First-principles data

HSE06 with spin-orbit coupling gives ZnInAsSe in R3m an n-region electron density-of-states mass m_de of 0.12 m_0 and a calculated minimum direct gap minus fundamental gap of 0.00 eV.
HSE06 with spin-orbit coupling predicts that wurtzite ZnO in P63mc has an n-region electron density-of-states mass m_de of 0.26 m_0 and a calculated minimum direct gap minus fundamental gap of 0.00 eV.
HSE06 with spin-orbit coupling gives LiCuIn₂Te₄ in I-4 an n-region electron density-of-states mass m_de of 0.26 m_0 and a calculated minimum direct gap minus fundamental gap of 0.00 eV.
HSE06 with spin-orbit coupling predicts that FeSi₄P₄ in P1 has an n-region electron density-of-states mass m_de of 0.93 m_0 and a calculated minimum direct gap minus fundamental gap of 0.33 eV.